compound	symmetry	case	measured	method	remark	result
AlIn3NSb3	R3m	+2.4% biaxial strain in the (0001) plane	-	PBEsol	-	cell parameter a 8.688 angstrom; c-axis length 10.21 angstrom; density ρ 5.605 g cm⁻³; average nearest-neighbor distance 2.341 angstrom; min. In–1NN distance 2.288 angstrom; maximum distance from In to its first-shell neighbors 2.288 angstrom
ordered In$_{0.75}$Al$_{0.25}$P$_{0.5}$As$_{0.5}$	R3m	uniaxial strain ε = -0.75% along [1$\bar{1}$00]	-	PBE	-	mean transverse normal strain 0.195 %
GeSi5N8	Pm	-1.2% uniaxial strain along [001]	-	PBEsol	-	maximum distance from N to its first-shell neighbors 1.833 angstrom; mean transverse normal strain 0.341 %
O$_6$Si$_2$Sn	C2	(001) biaxial strain, ε = -1.6%	-	PBEsol	-	strain energy 2.117 meV/atom; average in-plane stress (tensile positive) -0.982 GPa
Hf$_3$O$_8$Si	P2/m	pressure: 3 GPa	-	LAK	-	atomic volume 11.3 Å^3/atom
B2 NiAl	Pm-3m	+2% uniaxial strain along [111], other dimensions held	-	r2SCAN	-	density of states within about 0.2 eV of the Fermi energy 0.398 states/eV per atom; mean Fermi speed 7.430 10⁵ m/s
Si$_{11}$Sn	R3	-	-	HSE06	-	calculated E$_g$^dir 1.527 eV
Al$_2$GaN$_6$Sc$_2$Y	C2	-	-	PBEsol	-	electron effective mass m* 0.41 m0
Ag$_5$In$_3$O$_4$	Cm	-	-	PBEsol	-	cell parameter a 6.473 angstrom; lattice parameter b 6.672 angstrom; c-axis length 10.36 angstrom; density ρ 7.083 g cm⁻³; average nearest-neighbor distance 2.086 angstrom; lattice parameter β (conventional cell) 96.63 deg
C$_2$MoTa	P4/mmm	-	-	PET-MAD-S 1.6 (machine-learned potential)	-	stiffness matrix element C44 75.58 GPa
anti-NiAs-type NNb	-	(0001) biaxial strain, ε = +0.8%	unstrained NNb (phase not stated): density 8470 kg/m³; unstrained NNb (δ', anti-NiAs type, P63/mmc): a = 2.968, c = 5.549 Å (298 K)	PBEsol	-	cell parameter a 2.981 angstrom; c-axis length 5.480 angstrom; density ρ 8.418 g cm⁻³; average nearest-neighbor distance 2.200 angstrom; min. N–1NN distance 2.200 angstrom; maximum distance from N to its first-shell neighbors 2.200 angstrom
HfPtSi2	Pmmm	-	-	PET-MAD-S 1.6 (machine-learned potential)	doubtful	Hill-averaged shear modulus G$_H$ 56.21 GPa; polycrystalline Young's modulus (Hill) 151.5 GPa; Poisson's ratio (Voigt–Reuss–Hill average) 0.347; polycrystalline longitudinal elastic wave velocity v$_l$ 4.556 km s⁻¹; polycrystalline transverse sound velocity 2.203 km s⁻¹; Debye temperature from elastic constants 296.2 K
tetragonal ClLaO	P4/nmm	-	-	MACE-MPA-0 (machine-learned potential)	without LO-TO splitting	maximum zone-center phonon frequency (no LO-TO splitting) 439 cm⁻¹
CuNdO$_2$	I4$_1$/amd	-	-	PBE	-	E$_{form}$ -2.04 eV per atom
NiPdSn$_8$	C222	-	-	RPBE	doubtful: the k-mesh, or the interpolation on it, may be too coarse	density of states within about 0.2 eV of the Fermi energy 0.344 states/eV per atom
NiCu2	Fm-3m	-	-	PBE	-	E$_{form}$ 0.43 eV per atom
NZr$_2$	P4$_2$/mnm	-	-	r2SCAN	-	density of states within about 0.2 eV of the Fermi energy 0.451 states/eV per atom
Ge$_5$Sn	P3m1	pressure: 6 GPa	-	PBE	-	cell parameter a 4.060 angstrom; c-axis length 9.972 angstrom; density ρ 5.621 g cm⁻³; average nearest-neighbor distance 2.453 angstrom; min. Ge–1NN distance 2.421 angstrom; maximum distance from Ge to its first-shell neighbors 2.600 angstrom
PtNi3GeSi3	Pm	-	-	PBEsol	-	density of states within about 0.2 eV of the Fermi energy 0.283 states/eV per atom
ordered PtNiGa$_{1.5}$Al$_{1.5}$	Pm	under biaxial strain of +3% in the (001) plane, other dimensions fixed	-	PBE	-	density of states within about 0.2 eV of the Fermi energy 0.239 states/eV per atom; strain energy 25.28 meV/atom; average in-plane stress (tensile positive) 8.132 GPa
GeO$_7$SiY$_2$	Cm	(010) biaxial strain, ε = -1%	-	HSE06@PBE	-	calculated E$_g$^dir 6.200 eV
GaInO$_3$ II	-	(0001) biaxial strain, ε = +2%	unstrained GaInO3 (β-Ga2O3 type, C2/m): band gap 3.3 eV (approximate)	LDA	-	calculated bandgap energy 1.29 eV
KLiHI	P4mm	-	-	GW (G0W0 from PBE)	-	calculated E$_g$^dir 5.802 eV
HfS2	-	sheet	-	PBE	-	E$_{vac}$ − E$_{CBM}$ 5.09 eV